Calculated properties

crystal & space group & case & functional & remark & result \\
\hline
Ga-Zn-O in the amorphous phase (Ga:Zn at. ratio 2:1) & - & O atom (bonded to 2 Ga and 1 Zn; 2.78 Å from the defect) at an O vacancy (charge +2; the missing O was bonded to 3 Ga; nearest metals Ga at 2.0 Å, Ga at 2.2 Å, Ga at 2.4 Å, Zn at 3.1 Å and Ga at 3.1 Å) & HSE06 on r2SCAN geometries & such values missed their lab check; a learned potential made the glass & ¹⁷O QCC (C_Q) 4.51 MHz \\
amorphous phase of In-Ga-Zn-O with 2:1:2 cation stoichiometry & - & In atom (neighbours O at 2.01, 2.06, 2.16 and 2.22 Å; nearest metal Zn at 3.02 Å; 2.54 Å from the defect) at an O vacancy (charge +2; the missing O was bonded to 3 In; nearest metals In at 2.5 Å, In at 2.5 Å, In at 2.5 Å, In at 3.3 Å and Zn at 3.4 Å) & r2SCAN ΔSCF & not checked against measurements; a learned potential made the glass; includes a lasting rearrangement of the glass; without the cell's charged background, about 0.2 eV higher per unit of positive charge & XPS chemical shift ΔEb of the In 3d level relative to its mean in the defect-free film 0.71 eV \\
clean (001) surface of C54-TiSi₂ & - & tetrakis(ethylmethylamido)hafnium adsorbed, A = 1.57 nm², P = 10 Pa & transition-state theory on r2SCAN+rVV10 & not checked against measurements; includes a rearrangement of the surface; the slab has a lower form & log10(equilibrium coverage) of the molecularly adsorbed species at 250 °C, as a fraction of sites and with reactions neglected 0.0 \\
gaseous MoF2Cl⁺ & - & cation of: chlorodifluoromolybdenum & ωB97M-V//ωB97X-D3(BJ) & - & lowest-energy spin multiplicity 3 \\
gas-phase reaction GaH2(NEt2) → GaH3 + EtN=CHMe & - & - & transition-state theory on ωB97M-V//PBE0-D3(BJ) & not checked against measurements & log10 of the high-pressure-limit unimolecular rate constant k∞ in s⁻¹ at 200 °C -2.6; log10 of the high-pressure-limit unimolecular rate constant k∞ in s⁻¹ at 300 °C 0.2; log10 of the high-pressure-limit unimolecular rate constant k∞ in s⁻¹ at 400 °C 2.2 \\
SiCl2SiCl3 adsorbed on Si-terminated IrSi(011) (axes b < a < c) & - & - & optB88-vdW//rev-vdW-DF2 & the same calculation in rev-vdW-DF2 missed its lab check; some starts fell apart, so it may be short-lived & formation energy (gas-phase references: HCl, SiH₄, H₂) -5.85 eV \\
gas-phase reaction SiH2(NMe2)2 + NH3 → SiH2(NH2)(NMe2) + HNMe2 & - & - & ωB97M-V//PBE0-D3(BJ) & not checked against measurements; the barrier from the reactants' complex may be much higher & enthalpy of activation at 298 K (one step, relative to separated reactants) 104.3 kJ mol⁻¹; Δ‡G (one step, 298 K, 1 bar, from separated reactants) 155 kJ mol⁻¹; Δ‡G (one step, 500 K, 1 bar, from separated reactants) 189 kJ mol⁻¹; Δ‡G (one step, 700 K, 1 bar, from separated reactants) 222 kJ mol⁻¹ \\
reaction AlH2(Cp)* → AlH2* + (Cp)* on Al-terminated Al3Ta(110) & - & - & harmonic transition-state theory on r2SCAN+rVV10//rev-vdW-DF2 & the same calculation in rev-vdW-DF2 missed its lab check on barriers & decadic logarithm of the forward rate coefficient in s⁻¹ at 200 °C 2.5; decadic logarithm of the forward rate coefficient in s⁻¹ at 300 °C 4.4; decadic logarithm of the forward rate coefficient in s⁻¹ at 400 °C 5.7; log10 of the reverse rate constant in s⁻¹ at 300 °C, per site at unit coverages 10.6; log10 of the reactive sticking probability at 300 °C 0.0 \\
Ni_Pt defect in a free-standing 1T-PtSe₂ monolayer & - & - & rev-vdW-DF2 & such values missed their lab check & ε(0/-1) − Ev 1.41 eV; Ec − ε(0/-1) -0.11 eV; (0/-1) charge transition level relative to the vacuum level -4.45 eV; ε(-1/-2) − Ev 2.25 eV; Ec − ε(-1/-2) -0.95 eV; (-1/-2) charge transition level relative to the vacuum level -3.61 eV \\
amorphous In-Ga-Zn oxide (In:Ga:Zn = 1:1:2) & - & O atom (neighbours Zn at 1.96 Å (which has 4 O), Zn at 2.04 Å (4 O), In at 2.15 Å (6 O), In at 2.15 Å (5 O)), defect-free, quenched sample 6 & r²SCAN & not checked against measurements; a learned potential made the glass & ΔEB(O 1s, initial state) with respect to the pristine-film O average 0.11 eV \\
Ir(cyclo[CCH2CH2CHCHCH2CH2CH])Cp adsorbed on Ir(211) & - & - & rev-vdW-DF2 & this method missed its lab check & reaction energy of formation from solid iridium, gaseous CH₄ and gaseous H₂ 9.72 eV \\
an extra Ru atom in amorphous La2O3 & - & charge -1, Fermi level at mid-gap, mean over cells' lowest sites & r2SCAN+rVV10 on r2SCAN geometries & not checked against measurements; a learned potential made the glass; charge or spin leaves the guest in some cells; the glass settled further in some cells & dissolution energy relative to bulk Ru 3.31 eV; insertion energy relative to an isolated Ru atom -3.36 eV \\
interstitial O in amorphous Ga-Zn oxide (Ga:Zn = 5:1) & - & at a site where it rests at charge 0 as a peroxide ion, with O bonded to Ga at 1.84 Å, and O bonded to Ga at 1.87 Å, Ga at 1.93 Å, Fermi level at the conduction band minimum, against ½O2 & DD-PBE0 & a learned potential made the glass; not checked against measurements, and a related check on crystals missed; a single hole may be bound too weakly; one site in one model; a lower form of another sort isn't counted & formation energy at charge -1 -0.49 eV \\
wurtzite ZnO & P63mc & Mo on Zn's site, in its lowest form at each charge & HSE06 & not checked against measurements & ε(+3/+2) − Ev 1.09 eV; shift per unit pressure of the (+3/+2) defect level measured from the valence band edge, ET − EV -39 meV/GPa; pressure coefficient of the depth of the (+3/+2) charge transition level below the conduction band edge 55 meV/GPa \\
N_O defect in amorphous InGaZnO₄ with a low mass density of 5.53 g cm⁻³ & - & at an O site originally bonded to Zn at 2.07 Å, In at 2.09 Å, In at 2.15 Å, Zn at 2.17 Å, Fermi level at the conduction band minimum, against ½N2 and ½O2 & r²SCAN & a learned potential made the glass; not checked against measurements, and a related check on crystals missed; one site in one model & formation energy at charge +1 5.54 eV; formation energy at charge -1 4.24 eV \\
gas-phase dissociative electron attachment e⁻ + TeMe(CF3) → Te(CF3)⁻ + CH3 & - & - & B2GP-PLYP-D3(BJ)//ωB97X-D3(BJ) & not checked against measurements & thermodynamic threshold energy at 0 K -0.29 eV \\
ZrO₂:Ce (Pca2₁, Ce on 6.25% of cation sites) & - & (001)-oriented film, ε = +2% (biaxial), one Zr₃₀Ce₂O₆₄ special quasirandom structure, monodomain, x1 along the long cell axis, x3 along P referenced to fluorite & r²SCAN & not checked against measurements & C44 77 GPa; C55 54 GPa; C66 87 GPa \\
Σ3 (441)/(225) [1-10] asymmetric tilt grain boundary in rhodium, fcc phase & - & - & r2SCAN + Landauer transport & this method missed its lab check & RA 0.208 fΩ m²; average reflection probability R for electrons incident from the (441) grain 31.9 %; average reflection probability R for electrons incident from the (225) grain 33.2 %; G/A (Landauer) 1.567 ×10¹⁵ S/m² \\
Al₂Ti & Cmmm, orthorhombic & 0.2 atomic percent excess titanium, in the setting with a shorter than b & r2SCAN + dilute-defect thermodynamics & this method missed its lab check on diffusion in compounds; a lower path may exist; uses lower magnetic states in which it wasn't relaxed & c-axis effective activation energy for diffusion mediated by Ti vacancies at 300 °C, E_f + Em 5.63 eV; effective Ea of diffusion by the divacancy mechanism at 300 °C, c direction, sum of formation and migration energies 5.25 eV \\
initially bare amorphous-phase HfO₂ with 5.0 × 10¹⁴ S atoms/cm² incorporated in place of O & - & reaction O(surface) + 1/2 S2(g) → S(surface) + 1/2 O2(g), periodic surface cell, 1.20 nm² in area & HSE06//r2SCAN+rVV10 & not checked against measurements; a rebuilt layer, which a real surface needn't reach; one patch of a glass that a learned potential made & mean ΔE_rxn from zero up to this coverage 1.76 eV \\
Ta(HBr)NBr₃(ads) on nitrogen-terminated ε-TaN(10-11) & - & - & RPBE//rev-vdW-DF2 & the same calculation in rev-vdW-DF2 missed its lab check; some starts fell apart, so it may be short-lived & energy of formation from Ta(s), HBr(g), NH₃(g) and H₂(g) -5.14 eV \\
dissociative attachment of a free electron to TiOI (gas phase, products TiI⁻ and O) & - & - & r2SCAN-D4//ωB97X-D3(BJ) & not checked against measurements & thermodynamic threshold energy at 0 K 6.11 eV \\
α-PbO₂-structured TiO₂ with 2 Mg_Ti and 4 Ta_Ti substitutions in 12 formula units & - & lowest-energy configuration found, zero stress, space group P1 & HSE06 on r2SCAN+rVV10 geometries & not checked against measurements; the α-PbO2-type cell's phonons weren't tested & calculated bandgap 4.48 eV \\
a Si dangling bond (backed by three C) near the interface of Al2O3 on 4H-SiC(0001) & - & 0.9 Å into the 4H-SiC from interface 1, the Si face, (0001), of 4H-SiC against Al2O3, total charge 0, reaction: Si• + H2 → Si-H + H & HISS & one path at one site in one model; a doubtful saddle; no saddle lies above both ends; the same calculation in HSE06 missed its lab check & forward barrier height 0.23 eV \\